Computed values

Br-covered NiAl(110) at a coverage of 1.1 Br atoms/nm², starting from the clean surface, 0.92 nm² supercell / r2SCAN+rVV10 (remark: from a provisional projection) / initial mean ICOHP of intact Al–Ni backbonds, surface Al later bonded to 1 added Br -1.42 eV / back-bond strength as mean ICOHP after modification, intact Al–Ni bonds of surface Al bonded to 1 added Br -1.29 eV